Compound	System	Theory	Remark	Result
methylated amorphous SiO2 as a model for SiOCH, with 2.8 Si–CH3 nm⁻² and 1.4 OH nm⁻²	reaction O-H* + HBpin → O-B(pin)* + H2 (HBpin = pinacolborane), 1.45 nm² cell	r²SCAN+rVV10	one patch of a glass that a learned potential made; the slab may have a lower form	Bader charge of the reacting O atom at the transition state -1.53 e; Bader charge of the reacting B atom at the transition state 2.34 e
amorphous Al2O3 surface bearing 7.2 OH groups per nm²	reaction O-H* + MoCl5 → O-MoCl4* + HCl at a full inhibitor layer of hexanethiol (bound by HexSH + OH* → C6H13S* + H2O; 4.5 per nm²), less one molecule per cell,, 1.11 nm² cell	r²SCAN+rVV10	one patch of a glass that a learned potential made; the slab has a lower form	Bader charge of the reacting O atom at the transition state -1.23 e; Bader charge of the reacting H atom at the transition state 0.50 e; Bader charge of the reacting Mo atom at the transition state 2.18 e; Bader charge of the reacting Cl atom at the transition state -0.50 e
amorphous HfO2 surface bearing 6.7 OH groups per nm²	reaction O-[C6H11]* + MoCl5 → O-MoCl4* + [C6H11]Cl at a full inhibitor layer of 3-hexyne (bound by hexyne + H* → C6H11*; 2.5 per nm²), less one molecule per cell,, 1.19 nm² cell	r²SCAN+rVV10	one patch of a glass that a learned potential made	Bader charge of the reacting O atom at the transition state -1.06 e; Bader charge of the reacting C atom at the transition state -0.30 e; Bader charge of the reacting Mo atom at the transition state 2.26 e; Bader charge of the reacting Cl atom at the transition state -0.53 e